DFT results

Task: estimate the DFT (r2SCAN) result for Ca2LaPd in #62.
Answer: largest local moment 0.08 μ_B, μ_0M_s 0.04 T, modulus of the electron spin polarization P(E_F) 9 % and FM stabilisation energy against the most favourable competing order 8 meV per magnetic atom

Task: estimate the DFT (r2SCAN) result for Y5PdTe4 in #63.
Answer: computed electronic band gap 0.00 eV

Q: What does r2SCAN+rVV10 give for Dy4B7N7Cl12 in #143?
A: The volume per atom is 19.8 Å^3/atom.

Task: estimate the anisotropic Eliashberg theory in PBEsol result for La3PdPt2Sn3 in #189.
Answer: superconducting critical temperature T_c (anisotropic Migdal–Eliashberg) 0.0 K

Q: What does r2SCAN+D4 give for Hg2(OH)Cl in #11?
A: The volume per atom is 19.7 Å^3/atom.

Task: estimate the DFT (r2SCAN) result for Sr2CoSeO6 in Fm-3m.
Answer: volume per atom 11.6 Å^3/atom

Task: estimate the HSE06, on the structure from r2SCAN+rVV10 result for olivine-type disodium tetrafluoroberyllate.
Answer: HSE06 electronic dielectric constant 1.72

Q: What does DFT (r2SCAN) give for CsNaZrF6 in #216?
A: The volume per atom is 18.8 Å^3/atom.

Task: estimate the DFT (r2SCAN) result for Na2PdCl4 (disodium tetrachloropalladate) in #12 (no spin).
Answer: ρ_calc 2.86 g/cm^3

Task: estimate the DFT (r2SCAN) result for BaZn5 in #63.
Answer: net magnetization 0.00 Bohr magnetons per atom

Q: What does DFT (r2SCAN) give for VO2F (vanadium dioxide fluoride) in #7?
A: The ρ_calc is 3.44 g/cm^3, the energy relative to the most stable decomposition products is -5 meV/atom and the E_coh per atom is 5.45 eV atom⁻¹.

Q: What does DFT (r2SCAN) give for Sr6CaH12Br2 in #174?
A: The maximum thickness-mode coupling k_t² for longitudinal bulk acoustic waves is 0.3 %, the maximum longitudinal piezoelectric coefficient d_33 is 2.6 pC/N, the maximum longitudinal piezoelectric constant e_33 is 0.13 C m⁻², the maximum e31,f is 0.17 C m⁻², the g_33,max is 28.6 mV m/N and the max. harvester FoM e31,f²/ε is 0.3 GPa.